Computed values

FeNa<sub>2</sub>O<sub>3</sub> [Cc, monoclinic]
functional: r2SCAN
density: 3.42 g/cm³
energy above competing phases: 38 meV/atom
cohesive energy: 4.20 eV/atom

Ba4Ta2O9 [P-3m1]
functional: r2SCAN
density: 6.94 g/cm³
cohesive energy: 6.52 eV/atom

CaMoO7W [P1, No. 1]
functional: r2SCAN
formation energy: -2.54 eV/atom

CdS2O7 [P1]
functional: r2SCAN
volume: 14.5 Å³/atom

Fe<sub>2</sub>NaOF<sub>5</sub> [Imm2, orthorhombic]
functional: PBE+U
volume: 13.3 Å³/atom

SnCuY [F-43m, cubic]
functional: PBE
formation energy: -0.62 eV/atom

KPbBi [P63mc]
functional: r2SCAN+rVV10
formation energy: -0.34 eV/atom

SiTe2 [C222]
functional: r2SCAN+rVV10
density: 4.56 g/cm³
energy above competing phases: 27 meV/atom
cohesive energy: 3.33 eV/atom
expt.: SiTe2 (phase not stated): density = 4.39 g/cm³